{"formula": "GaTi₅Zn₂", "sg": "I4/mmm, #139", "xc": "r2SCAN meta-GGA", "electron occupation of the 3d subshell per titanium atom": 3.0, "occupied Ti 3d band centre relative to E_F [eV]": -1.37, "electron occupation of the 3d subshell per zinc atom": 9.9, "occupied Zn 3d band centre relative to E_F [eV]": -7.32, "electron occupation of the 4s subshell per gallium atom": 1.2, "occupied Ga 4s band centre relative to E_F [eV]": -6.99}
{"formula": "BaRhBiSb", "sg": "Cmcm", "xc": "r2SCAN+rVV10", "electron occupation of the 5p subshell per barium atom": 6.0, "occupied Ba 5p band centre relative to E_F [eV]": -13.72, "electron occupation of the 4d subshell per rhodium atom": 8.6, "occupied Rh 4d band centre relative to E_F [eV]": -2.47, "electron occupation of the 6s subshell per bismuth atom": 1.8, "occupied Bi 6s band centre relative to E_F [eV]": -10.89}
{"formula": "Ba₃Bi₃Sc", "sg": "P2₁/c, #14", "xc": "r2SCAN+rVV10", "electron occupation of the 5p subshell per barium atom": 6.0, "VBM-referenced center of mass of the occupied Ba 5p partial DOS [eV]": -13.47, "electron occupation of the 3d subshell per scandium atom": 1.7, "VBM-referenced center of mass of the occupied Sc 3d partial DOS [eV]": -0.98, "electron occupation of the 6s subshell per bismuth atom": 1.8, "VBM-referenced center of mass of the occupied Bi 6s partial DOS [eV]": -9.54}
{"formula": "I₄NaNp", "sg": "C2/m, #12", "xc": "r2SCAN+rVV10", "electron occupation of the 6d subshell per neptunium atom": 1.9, "electron occupation of the 5f subshell per neptunium atom": 4.2, "VBM-referenced center of mass of the occupied Np 5f partial DOS [eV]": -0.47, "electron occupation of the 5p subshell per iodine atom": 5.3, "VBM-referenced center of mass of the occupied I 5p partial DOS [eV]": -2.29}
{"formula": "Ge₂RhYZn", "sg": "I4̄m2, #119", "xc": "r2SCAN meta-GGA", "electron occupation of the 4s subshell per germanium atom": 1.4, "occupied Ge 4s band centre relative to E_F [eV]": -9.44, "electron occupation of the 4p subshell per germanium atom": 3.2, "occupied Ge 4p band centre relative to E_F [eV]": -3.55}
{"formula": "Sc2AlB6", "sg": "Pbam", "xc": "r2SCAN meta-GGA", "electron occupation of the 3d subshell per scandium atom": 1.9, "occupied Sc 3d band centre relative to E_F [eV]": -3.29, "electron occupation of the 3p subshell per aluminum atom": 1.6, "occupied Al 3p band centre relative to E_F [eV]": -6.87, "electron occupation of the 2p subshell per boron atom": 2.6, "occupied B 2p band centre relative to E_F [eV]": -4.67}
{"formula": "AgIn2Se4", "sg": "P-42m", "xc": "r2SCAN+rVV10", "electron occupation of the 4d subshell per silver atom": 9.7, "occupied Ag 4d band centre relative to E_F [eV]": -3.45, "electron occupation of the 5s subshell per indium atom": 1.0, "occupied In 5s band centre relative to E_F [eV]": -5.95, "electron occupation of the 5p subshell per indium atom": 1.6, "electron occupation of the 4p subshell per selenium atom": 4.5}
{"formula": "EuF₆Mo", "sg": "R3̄, #148", "xc": "r2SCAN+U", "electron occupation of the 2p subshell per fluorine atom": 5.6, "occupied F 2p band centre relative to E_F [eV]": -4.66}
{"formula": "Ag₂La₅Ni", "sg": "Pbam, #55", "xc": "r2SCAN meta-GGA", "electron occupation of the 4d subshell per silver atom": 9.7, "occupied Ag 4d band centre relative to E_F [eV]": -5.18}
{"formula": "Y6Al2ON", "sg": "Fm-3m", "xc": "r2SCAN meta-GGA", "electron occupation of the 4d subshell per yttrium atom": 2.0, "occupied Y 4d band centre relative to E_F [eV]": -2.24, "electron occupation of the 3p subshell per aluminum atom": 2.5, "occupied Al 3p band centre relative to E_F [eV]": -1.90, "electron occupation of the 2p subshell per oxygen atom": 4.9, "occupied O 2p band centre relative to E_F [eV]": -6.51}
{"formula": "Al₃AuBa", "sg": "I4mm, #107", "xc": "r2SCAN meta-GGA", "electron occupation of the 5p subshell per barium atom": 5.9, "occupied Ba 5p band centre relative to E_F [eV]": -13.21, "electron occupation of the 5d subshell per gold atom": 9.6, "occupied Au 5d band centre relative to E_F [eV]": -5.24, "electron occupation of the 3p subshell per aluminum atom": 2.4, "occupied Al 3p band centre relative to E_F [eV]": -2.76}
{"formula": "HfPd₄ScSi₂", "sg": "Amm2, #38", "xc": "r2SCAN meta-GGA", "electron occupation of the 3d subshell per scandium atom": 1.8, "occupied Sc 3d band centre relative to E_F [eV]": -2.28, "electron occupation of the 5d subshell per hafnium atom": 2.9, "occupied Hf 5d band centre relative to E_F [eV]": -2.77, "electron occupation of the 4d subshell per palladium atom": 9.2, "occupied Pd 4d band centre relative to E_F [eV]": -3.98}
{"formula": "FrI₃Ni", "sg": "P6₃/mmc, #194", "xc": "r2SCAN+U+rVV10", "electron occupation of the 3d subshell per nickel atom": 8.5, "VBM-referenced center of mass of the occupied Ni 3d partial DOS [eV]": -3.74, "electron occupation of the 5p subshell per iodine atom": 5.5, "VBM-referenced center of mass of the occupied I 5p partial DOS [eV]": -1.58}
{"formula": "Pt₆YZr", "sg": "P4/mmm, #123", "xc": "r2SCAN meta-GGA", "electron occupation of the 4d subshell per yttrium atom": 2.2, "occupied Y 4d band centre relative to E_F [eV]": -3.44, "electron occupation of the 4d subshell per zirconium atom": 2.9, "occupied Zr 4d band centre relative to E_F [eV]": -3.66, "electron occupation of the 5d subshell per platinum atom": 9.0, "occupied Pt 5d band centre relative to E_F [eV]": -3.31}
{"formula": "BrLiO₂Po", "sg": "P2₁/m, #11", "xc": "r2SCAN meta-GGA", "electron occupation of the 6p subshell per polonium atom": 1.8, "VBM-referenced center of mass of the occupied Po 6p partial DOS [eV]": -3.93, "electron occupation of the 2p subshell per oxygen atom": 5.0, "VBM-referenced center of mass of the occupied O 2p partial DOS [eV]": -2.21, "electron occupation of the 4p subshell per bromine atom": 5.6, "VBM-referenced center of mass of the occupied Br 4p partial DOS [eV]": -0.97}
{"formula": "Ge3SbTe6", "sg": "P21/m", "xc": "r2SCAN+rVV10", "electron occupation of the 4s subshell per germanium atom": 1.8, "occupied Ge 4s band centre relative to E_F [eV]": -7.72, "electron occupation of the 4p subshell per germanium atom": 2.3, "electron occupation of the 5s subshell per antimony atom": 1.9, "occupied Sb 5s band centre relative to E_F [eV]": -9.14, "electron occupation of the 5p subshell per antimony atom": 2.9}
{"formula": "B₄CaRu", "sg": "Pbam, #55", "xc": "r2SCAN meta-GGA", "electron occupation of the 4d subshell per ruthenium atom": 7.0, "occupied Ru 4d band centre relative to E_F [eV]": -3.17, "electron occupation of the 2p subshell per boron atom": 2.6, "occupied B 2p band centre relative to E_F [eV]": -4.08}
{"formula": "As₄Cs₇Ta", "sg": "Pmn2₁, #31", "xc": "r2SCAN+rVV10", "electron occupation of the 5p subshell per cesium atom": 5.9, "VBM-referenced center of mass of the occupied Cs 5p partial DOS [eV]": -9.90, "electron occupation of the 5d subshell per tantalum atom": 3.8, "electron occupation of the 4s subshell per arsenic atom": 1.7, "VBM-referenced center of mass of the occupied As 4s partial DOS [eV]": -9.31, "electron occupation of the 4p subshell per arsenic atom": 4.5}
{"formula": "ordered Zr₃In₀.₇₅Ga₀.₂₅", "sg": "P4/mmm, #123", "xc": "r2SCAN meta-GGA", "electron occupation of the 4s subshell per gallium atom": 1.1, "occupied Ga 4s band centre relative to E_F [eV]": -6.74, "electron occupation of the 4p subshell per gallium atom": 2.5, "occupied Ga 4p band centre relative to E_F [eV]": -2.33}
{"formula": "RaYbCuS3", "sg": "Cmcm", "xc": "r2SCAN meta-GGA", "electron occupation of the 5d subshell per ytterbium atom": 2.1, "electron occupation of the 4f subshell per ytterbium atom": 13.3, "occupied Yb 4f band centre relative to E_F [eV]": -1.43, "electron occupation of the 3d subshell per copper atom": 9.7, "occupied Cu 3d band centre relative to E_F [eV]": -1.90, "electron occupation of the 3p subshell per sulfur atom": 5.0}
{"formula": "Ag₂La₆N", "sg": "P2₁/c, #14", "xc": "r2SCAN meta-GGA", "electron occupation of the 5d subshell per lanthanum atom": 2.1, "occupied La 5d band centre relative to E_F [eV]": -1.31, "electron occupation of the 4f subshell per lanthanum atom": 0.1, "occupied La 4f band centre relative to E_F [eV]": -1.51, "electron occupation of the 4d subshell per silver atom": 9.7, "occupied Ag 4d band centre relative to E_F [eV]": -5.25}
{"formula": "Ca₂LaPb₃Pt₂Rh", "sg": "Amm2, #38", "xc": "r2SCAN meta-GGA", "electron occupation of the 5d subshell per platinum atom": 9.2, "occupied Pt 5d band centre relative to E_F [eV]": -3.03, "electron occupation of the 6s subshell per lead atom": 1.6, "occupied Pb 6s band centre relative to E_F [eV]": -8.88, "electron occupation of the 6p subshell per lead atom": 2.9, "occupied Pb 6p band centre relative to E_F [eV]": -2.59}
{"formula": "Y5Sc4In4", "sg": "I4/m", "xc": "r2SCAN meta-GGA", "electron occupation of the 5p subshell per indium atom": 2.8, "occupied In 5p band centre relative to E_F [eV]": -1.68}
{"formula": "C14H8F12FeP2", "sg": "C2/c", "xc": "r2SCAN+rVV10", "electron occupation of the 3d subshell per iron atom": 6.7, "VBM-referenced center of mass of the occupied Fe 3d partial DOS [eV]": -0.54, "electron occupation of the 2p subshell per carbon atom": 2.5, "VBM-referenced center of mass of the occupied C 2p partial DOS [eV]": -5.84, "electron occupation of the 3p subshell per phosphorus atom": 2.7, "VBM-referenced center of mass of the occupied P 3p partial DOS [eV]": -3.91}